Computed values

compound  symmetry  case  method  remark  result
RhF3  R-3c, No. 167  (11-20) slab, t_film = 4.9 Å  DFT (PBEsol)  -  mean NN distance 1.919 Å; slab thickness d between the centres of the outermost atoms 4.508 Å; shortest interatomic distance d_min 1.867 Å
S-phase MgCuAl2  -  (001) slab, t_film = 10.6 Å  r2SCAN meta-GGA  -  work function 4.28 eV
ScIn3AlGaN6  Cm  -  DFT (PBEsol)  -  electron band mass 0.15 m_0
Mg2Cd3HgTe6  C2  -  PBE+D3  -  formation enthalpy -0.46 eV per atom
L12 Ni3Fe  Pm-3m  (111) surface, 8.1 Å film  WC  doubtful: it includes the strain energy of another functional's geometry  E_surf 2.33 J/m²
Ge5SiN8  Pm, No. 6  C at the N position (site 2 of 8), 1/16 substitution  r2SCAN meta-GGA  -  net spin magnetic moment per cell 1 μB; highest spin moment of any atom 0.461 μB
AgCuAl2  -  (110) film, about 8 Å thick, with Au for the outermost Ag  r2SCAN meta-GGA  doubtful  density of states within about 0.2 eV of the Fermi energy 0.331 states/eV per atom
Nb3MoS8  R3m, No. 160  isolated sheet, 2-layer slab  PBE+D3(BJ)  -  cleaving energy 0.60 J/m²
Sn4S6TeSe  R3m  -  DFT-LDA  -  shear modulus (VRH average) 25.70 GPa; polycrystalline Young's modulus (Hill) 64.42 GPa; highest zone-center phonon frequency of the computed cell 302.8 cm⁻¹; mixing energy relative to Sn2S3Se and Sn2S3Te in the R-3m structure 3.882 meV per atom
InGaPSb  P3m1, No. 156  neutral interstitial O atom, supercell size: 36 atoms  DFT (PBE)  -  density of states within about 0.4 eV of the Fermi energy 0.166 states/eV per atom
In5GaTe2Se4  -  isolated sheet  LAK  doubtful: it includes the strain energy of another functional's geometry  formation enthalpy -0.59 eV per atom
NaLiAsPN4  I-4, No. 82  (100) slab, t_film = 9.9 Å  DFT (PBEsol)  -  E_surf 1.75 J/m²